First-principles data

PBE+D3(BJ) gives trigonal GeSSe (P3m1, trigonal) a G_VRH of 21.74 GPa, an aggregate Young's modulus Y (VRH) of 55.11 GPa, a c11 of 124.9 GPa, a c12 of 43.80 GPa, a c13 of 17.07 GPa and a c33 of 33.36 GPa.
PET-OMat-S (machine-learned potential) gives cubic potassium tantalate a G_VRH of 121.3 GPa, an aggregate Young's modulus Y (VRH) of 298.6 GPa, a Poisson's ratio (Hill) of 0.230, a polycrystalline longitudinal sound velocity of 7.128 km/s, a transverse elastic wave velocity in the polycrystal of 4.219 km/s and a Debye temperature (elastic) of 590.8 K. In experiments on it, the shear modulus is 124 GPa, the Young's modulus is 316 GPa, the Poisson's ratio is 0.27 and the Debye temperature is 594 K (cubic perovskite, from elastic constants, low-temperature limit).